Formula & Space group & observed & Functional & Remark & Result \\
\hline
MoLi$_{47}$O$_{24}$ & Pm, monoclinic & - & r2SCAN & - & site magnetic moment (max.) 2.12 Bohr magnetons; saturation magnetization 0.00 T; energy change from FM to the most stable non-FM ordering -2 meV per magnetic atom \\
Ti$_{17}$O$_{32}$ & C2/m, monoclinic & - & r2SCAN & the magnetic order is undecided & site magnetic moment (max.) 0.40 Bohr magnetons; saturation magnetization 0.03 T; magnitude of the spin polarization at the Fermi level 31 % \\
Al$_{3}$HgIr$_{2}$ & P4/nmm, tetragonal & - & r2SCAN & the magnetic order is undecided & site magnetic moment (max.) 0.20 Bohr magnetons; saturation magnetization 0.03 T; magnitude of the spin polarization at the Fermi level 2 %; energy change from FM to the most stable non-FM ordering 0.0 meV per magnetic atom \\
Ta$_{7}$Te$_{4}$Se$_{9}$ & P1, triclinic & - & r²SCAN+rVV10 & the magnetic order is undecided & site magnetic moment (max.) 0.08 Bohr magnetons; saturation magnetization 0.00 T; magnitude of the spin polarization at the Fermi level 23 %; energy change from FM to the most stable non-FM ordering 0.0 meV per magnetic atom \\
CuCo$_{7}$Zr$_{4}$ & R$\bar{3}$m, rhombohedral & - & r2SCAN & - & site magnetic moment (max.) 1.57 Bohr magnetons; saturation magnetization 0.46 T; magnitude of the spin polarization at the Fermi level 5 % \\
beta-MnS & F-43m & ordered moment = 5 μB (β, for Mn, 4.7 K) & r²SCAN+rVV10 & - & site magnetic moment (max.) 4.09 Bohr magnetons; saturation magnetization 0.00 T; energy change from FM to the most stable non-FM ordering -210 meV per magnetic atom \\
OsZr$_{5}$Te$_{3}$ & Pnma, orthorhombic & - & r2SCAN & the magnetic order is undecided & site magnetic moment (max.) 0.15 Bohr magnetons; saturation magnetization 0.02 T; magnitude of the spin polarization at the Fermi level 22 %; energy change from FM to the most stable non-FM ordering 0.0 meV per magnetic atom \\
NpB$_{6}$O$_{12}$ & C2/c, monoclinic & - & r²SCAN+rVV10 & the magnetic order is undecided & site magnetic moment (max.) 0.78 Bohr magnetons; saturation magnetization 0.06 T; energy change from FM to the most stable non-FM ordering 0.0 meV per magnetic atom \\
Ca3Ag8NiV16O48 & P4 & - & r²SCANh & the magnetic order is undecided & site magnetic moment (max.) 1.68 Bohr magnetons; saturation magnetization 0.02 T \\
Co2Ni2Pt5 & P4/mmm & - & r2SCAN & - & site magnetic moment (max.) 2.23 Bohr magnetons; saturation magnetization 0.76 T; magnitude of the spin polarization at the Fermi level 51 %; energy change from FM to the most stable non-FM ordering 35 meV per magnetic atom \\
MoMg$_{6}$Te$_{35}$O$_{78}$ & P1, triclinic & - & r2SCAN & the magnetic order is undecided & site magnetic moment (max.) 0.82 Bohr magnetons; saturation magnetization 0.01 T \\
Tc$_{6}$Ca$_{5}$O$_{24}$ & C2, monoclinic & - & HSE06 & the magnetic order is undecided & site magnetic moment (max.) 0.42 Bohr magnetons; saturation magnetization 0.05 T; energy change from FM to the most stable non-FM ordering -3 meV per magnetic atom \\